compound  symmetry  functional  theoretical E_g [eV]
trigonal KCaRhCl₆  P3̄1c  HSE06 hybrid DFT  3.69
monoclinic C₇H₆CoN₄  C2/c  HSE06 hybrid DFT  4.12
Tl2InSbCl6  R3  HSE06 hybrid DFT  2.81
tetragonal Rb₂AgNbO₄  I4̄  HSE06 hybrid DFT  3.62